Simulation summary

formula & space group & system & method & remark & result & expt. \\
\hline
Cd3Zn4Te7 & Cm & - & Stillinger-Weber (force field) & without LO-TO splitting & ω_max(Γ) 269 cm⁻¹ & - \\
SrO & P63/mmc, No. 194 & - & PBEsol & - & strong-absorption edge at α = 10 × 10⁴ cm⁻¹ 3.706 eV; R(589 nm) 13.03 %; n at 589 nm 2.130; absorption index k at 589 nm 0.000; n at 193 nm 1.955; absorption index k at 193 nm 0.547 & SrO (rock-salt, Fm-3m): refractive index 1.87 (at 589 nm) \\
NiH3 & Pm-3m, No. 221 & - & PBEsol & - & DOS near EF (about ±0.2 eV) 0.215 states/eV per atom; mean Fermi velocity ⟨vF⟩ 6.134 10⁵ m/s & - \\
Cd5S2SeTe2 & I4mm, No. 107 & - & PET-MAD-S 1.6 (machine-learned potential) & - & C44 16.78 GPa; Voigt-Reuss-Hill Poisson ratio ν_VRH 0.319; polycrystalline longitudinal sound velocity 3.457 km/s; polycrystalline transverse sound velocity 1.781 km/s; Debye temperature derived from elastic moduli 201.3 K & - \\
TaCo5 & Cmmm, No. 65 & ferromagnetic order & GAM & doubtful: it includes the strain energy of another functional's geometry & formation enthalpy 0.1 eV per atom & - \\
LiH3N3C3O3Cl & R3m, No. 160 & - & MACE-MPA-0 (machine-learned potential) & - & C11 64.26 GPa; C12 49.47 GPa; C13 2.04 GPa; C33 15.39 GPa; C44 -1.17 GPa & - \\
Cd5Cu & Cmmm, No. 65 & under 4 GPa pressure & SevenNet-0 (machine-learned potential) & - & mean atomic volume 19 Å³/atom & - \\
SrAuO2 & C2/m & - & PBEsol & - & formation enthalpy -1.6 eV per atom & - \\